cubic strontium titanium oxide
functional: r²SCAN
energy given off on taking up solid Mg: 0.57 eV per Mg atom
mass that the first step takes up as Mg: 5.0 %

CoSi₂(110) on a SrZnF₄(001) substrate
functional: r2SCAN+rVV10 with HSE06 band edges
remark: this method failed a lab check: a barrier's change between two metals on one substrate
electron barrier: 2.31 eV
hole barrier: 5.35 eV

monoclinic yttrium chromium carbide (Y₂Cr₂C₃) [C2/m, monoclinic]
functional: r²SCAN
formation energy: -0.35 eV per atom

InSe(0001) [P6₃/mmc]/Rb₂PbCl₆(111) heterostructure
functional: r2SCAN+rVV10 with HSE06 band edges
valence offset (film less substrate): 1.97 eV
conduction offset (film less substrate): 0.815 eV

I4/mmm Sm2O2Te(102) on F-43m ZnS(100)
functional: r2SCAN+rVV10 with HSE06 band edges
remark: 4f levels left out
valence offset (film less substrate): 1.18 eV
conduction offset (film less substrate): -0.201 eV

AlZr on amorphous ZrO2
functional: r2SCAN with HSE06 band edges
remark: a learned potential made the glass; doubtful
hole barrier: 4.16 eV

junction between SrSnₓTi₁₋ₓO₃ (x = 0.5) and SrZrₓSn₁₋ₓO₃ (x = 0.25), coherently strained to (001)-oriented KSbO₃
functional: a dielectric-dependent hybrid with spin–orbit coupling
remark: this method failed a lab check: barrier for electrons
electron barrier from the first layer into the second: 0.0536 eV

R-3c AlF3(10-14) on I-42d CuInSe2(110)
functional: r2SCAN+rVV10
work of separation: 0.577 J/m²
shortest distance across: 2.23 Å
interface dipole: 1.38 eV

Fm-3m PrH2(111) on P4/nmm PrSF(001)
functional: r2SCAN+rVV10
remark: this method failed a lab check: work of separation
work of separation: 1.10 J/m²

orthorhombic intermetallic TaNb [Cmmm, orthorhombic]
functional: r²SCAN
net magnetic moment: 0.00 μB per atom

Ge₃N₄(10-10)/WSe₂(0001) heterostructure
functional: r2SCAN+rVV10 with HSE06 band edges
valence offset (film less substrate): -0.216 eV
conduction offset (film less substrate): 2.19 eV

YH₂(110) on an AgInTe₂(110) substrate
functional: r2SCAN+rVV10 with HSE06 band edges
remark: this method failed a lab check: a barrier's change between two metals on one substrate
electron barrier: -0.166 eV
hole barrier: 0.963 eV

Ge/Si0.78125Ge0.21875 on Si0.125Ge0.875(001)
functional: HSE06 with spin–orbit coupling
electron barrier from the first layer into the second: -0.571 eV
hole barrier from the first layer into the second: 0.484 eV
theoretical first layer's gap: 0.707 eV
theoretical second layer's gap: 0.620 eV

MgSb₂O₆(101) covered by BAs(110)
functional: r2SCAN+rVV10
work of separation: 1.83 J/m²
shortest distance across: 1.34 Å
interface dipole: -0.835 eV

Fm-3m BaSe(100) on Pa-3 MgSe2(100)
functional: r2SCAN+rVV10 with HSE06 band edges
valence offset (film less substrate): -0.273 eV
conduction offset (film less substrate): -0.271 eV

Pm-3n Nb3Ge(110) on Pm-3m Ti3AlC(110)
functional: r2SCAN+rVV10
work of separation: 5.09 J/m²
shortest distance across: 2.16 Å
contact potential: 0.0591 eV

cubic tin germanide (SnGe) [F-43m, cubic]
functional: r²SCAN
formation energy: 0.03 eV per atom

junction between PbZrₓSn₁₋ₓO₃ (x = 0.5) and YLuO₃, coherently strained to (001)-oriented KTaO₃
functional: a dielectric-dependent hybrid with spin–orbit coupling
remark: this method failed a lab check: barrier for electrons
electron barrier from the first layer into the second: 3.29 eV

MoTe₂/MoₓW₁₋ₓS₂ (x = 0.75) van der Waals heterostructure
functional: r2SCAN+rVV10 with HSE06 band edges
remark: this method failed a lab check: barrier for holes
hole barrier from the lower sheet into the upper: -1.01 eV

Nb3AlC2 [P63/mmc]
functional: r²SCAN
net magnetic moment: 0.00 μB per atom

Mg(0001) covered by Nb₃B₄(001)
functional: r2SCAN+rVV10
work of separation: 2.71 J/m²
shortest distance across: 2.77 Å
contact potential: 0.199 eV

Li₂O(111) covered by LaRh₂(111)
functional: r2SCAN+rVV10
shortest distance across: 2.63 Å
interface dipole: 1.98 eV

P21/c XeF4(10-2) on Amm2 BaTiO3(010)
functional: r2SCAN+rVV10
work of separation: 1.46 J/m²
shortest distance across: 1.91 Å
interface dipole: 2.11 eV

BiScO₃(010)/CuGaS₂(101) heterostructure
functional: r2SCAN+rVV10 with HSE06 band edges
valence offset (film less substrate): -1.90 eV
conduction offset (film less substrate): -0.497 eV

SnO(001)/LaAsTe(100) heterostructure
functional: r2SCAN+rVV10 with HSE06 band edges
valence offset (film less substrate): -0.418 eV
conduction offset (film less substrate): -0.631 eV

WTeS/WTeSe van der Waals heterostructure
functional: HSE06 with r2SCAN's spin-orbit shift
theoretical lower sheet's gap: 1.49 eV
theoretical upper sheet's gap: 1.65 eV

Ti₈C₅(01-12) covered by MnGa(001)
functional: r2SCAN+rVV10
work of separation: 3.07 J/m²
shortest distance across: 2.05 Å

FeCo(110) on a NiO(100) substrate
functional: r2SCAN+rVV10 with HSE06 band edges
remark: this method failed a lab check: a barrier's change between two metals on one substrate
electron barrier: 2.53 eV
hole barrier: 2.10 eV

R-3 Pd20Te7(11-20) on P63/mmc Ru(10-11)
functional: r2SCAN+rVV10
work of separation: 3.50 J/m²
shortest distance across: 2.60 Å
contact potential: -0.171 eV

Zn0.875Cd0.125Se/Zn0.75Mg0.25S0.375Se0.625 on Zn0.875Cd0.125Se(001)
functional: HSE06 with spin–orbit coupling
electron barrier from the first layer into the second: 0.233 eV
hole barrier from the first layer into the second: 0.342 eV
theoretical first layer's gap: 2.14 eV
theoretical second layer's gap: 2.72 eV

ZnSnP₂(110)/DyNiSb(110) heterostructure
functional: r2SCAN+rVV10 with HSE06 band edges
remark: 4f levels left out
valence offset (film less substrate): -0.494 eV
conduction offset (film less substrate): 0.791 eV

β-AlGaO3/β-Al1.5Ga0.5O3 on β-Al1.5Ga0.5O3(001)
functional: a dielectric-dependent hybrid with spin–orbit coupling
remark: this method failed a lab check: barrier for holes
hole barrier from the first layer into the second: 0.165 eV